DFT results

compound	space group	case	method	remark	result
tetragonal strontium titanate	I4/mcm	H<sub>i</sub>–Al<sub>Ti</sub> complex, charge +1, spin 1/2, about C1 symmetry, nucleus: Ti with 6 O at 1.84 to 2.17 Å, 2.17 Å from the atom with the most spin	DD-PBE0 on HSE06 geometries	some of the distortion may be the host's own	isotropic ⁴⁷Ti hyperfine coupling a 0.84 MHz; axial ⁴⁷Ti hyperfine coupling b (A∥ = a + 2b) -0.31 MHz; quadrupole coupling eQVzz/h of ⁴⁷Ti 18.0 MHz; net spin on the atom (in its Voronoi cell) -0.008 electrons
rutile (titanium dioxide)	-	Mn<sub>Ti</sub>, charge +1, spin 2, about C1 symmetry, nucleus: Ti with 6 O at 1.91 to 2.07 Å, 2.92 Å from the atom with the most spin, mean of 2 alike	PBEsol on HSE06 geometries	hardly checked against measurements for such a metal; a lower, rearranged state exists	isotropic ⁴⁷Ti hyperfine coupling a -1.82 MHz; axial ⁴⁷Ti hyperfine coupling b (A∥ = a + 2b) -0.23 MHz